r²SCAN predicts that the (21-31) face of YFe3Si2 (P6/mmm) has a vacuum work function of 3.82 eV.
r2SCAN+rVV10 predicts that Mn3InGaAs4 (Pm) has a cell volume per atom of 19.5 Å³ per atom.
HSE gives CdGeN2 (P41212) a theoretical minimum direct band gap of 2.17 eV.
r²SCAN gives Fe4Ir3Ga (R-3m) a mass density of 13.58 g/cc, an E_coh of 5.59 eV/atom and a DOS at EF of 0.411 per eV per atom.
r²SCAN predicts that TiW2Ni (Pmmm) has a cell volume per atom of 14.7 Å³ per atom.
r²SCAN predicts that ScTa3 (P4/nmm) has a mass density of 12.37 g/cc, a formation energy ΔEcp relative to the most competing phases of 103 meV per atom, an E_coh of 6.88 eV/atom and a DOS at EF of 1.37 per eV per atom.
r2SCAN+rVV10 predicts that ScPS4 (C2/c) has a formation energy of -1.07 eV/atom.
a learned potential, at 300 K with vibrations, on a structure that the potential relaxed and DFT didn't predicts that NaMn3AlO8 (R-3m) has a V(300 K) from an ML potential including phonons of 10.51 Å³ per atom.